First-principles data

| Compound | Symmetry | Case | Method | Result |
|---|---|---|---|---|
| Ti2NbSi6 | C222 | neutral H interstitial, 36-atom cell | DFT (r2SCAN) | electronic DOS in a window of about ±0.4 eV centered on the Fermi energy 0.278 states/eV per atom |
| CuBSe2 | Pna21 | (010) surface, 7.3 Å film | hybrid DFT (HSE06) | theoretical Eg 2.59 eV |